Simulation summary

[DD-PBE0 on HSE06 geometries] wurtzite AlN (P63mc), Sc on Al's site next to Ti on Al's site, charge -1, spin 1, about Cs symmetry, nucleus: Sc with 4 N at 2.05 to 2.09 Å, part of the defect, 2.85 Å from the atom with the most spin (remark: transition-metal guests' couplings missed their lab check; the orbital term is left out, and may be large): isotropic ⁴⁵Sc hyperfine coupling a = -7.16 MHz, axial ⁴⁵Sc hyperfine coupling b (A∥ = a + 2b) = 4.50 MHz